Calculated properties

Crystal	Case	Method	Remark	Result
aqueous cleavage of the Si-C bond of Si(OH)3-C≡CH (a cluster model of a low-k film, as made or after a plasma) by HF2⁻	microsolvated by 3 extra waters, 1 mol/L etchant, associative route	r2SCAN-D4/SMD//B3LYP-D4	this method missed its lab check	G<sub>rel</sub> of the reactant complex (RC) at 25 °C, with the infinitely separated reactants set to zero -2.0 kJ/mol; activation free energy from the separated reactants to the first transition state (Si–F bond formation) at 25 °C 46.3 kJ/mol; G(first intermediate, adduct) − G(separated reactants) at 25 °C 23.4 kJ/mol; Gibbs energy of the second transition state relative to the separated reactants (Si-C breaks, 25 °C) 51.7 kJ/mol; Gibbs energy of the 2nd intermediate with respect to the infinitely separated reactants at 25 °C (bond ruptured, new group attached to the centre) 16.7 kJ/mol; ΔG(TS3, 2 H transfers) vs. separated reactants at 25 °C 20.1 kJ/mol
5-coordinate surface site on α-AlF<sub>3</sub>(01-12)	reaction Al* + 3 F* + 3 SiBr4(g) → Al vacancy + AlBr3(g) + 3 SiFBr3(g) at a top Al atom (originally bonded to 5 F), 1.92 nm^2 surface supercell	ωB97M-V//r2SCAN+rVV10	r2SCAN+rVV10 missed its lab check on which materials etch	energy change of the overall reaction per etched atom 4.51 eV
interstitial O<sub>2</sub> molecule in 2:1:1 amorphous In-Ga-Zn oxide (ratio In:Ga:Zn)	at a site beside a void where it rests at charge 0 as a triplet O2 molecule, with O bonded to In at 2.61 Å, and O bonded to Zn at 2.30 Å, Fermi level at the conduction band minimum, against O2 gas	HSE	a learned potential made the glass; not checked against measurements, and a related check on crystals missed; without dispersion; one site in one model; includes a lasting rearrangement of the glass	energy required to form the defect in charge state -1 0.64 eV; energy required to form the defect in charge state -2 -0.03 eV
the reaction AlH(CH3)2Cl* → AlH(CH3)2* + Cl* on Al-terminated γ-TiAl(110)	-	rev-vdW-DF2	this method puts whole depositions too far uphill; a bond is so stretched that an adsorbate may be little more than its pieces	ΔE<sub>rxn</sub> (species adsorbed separately) 0.12 eV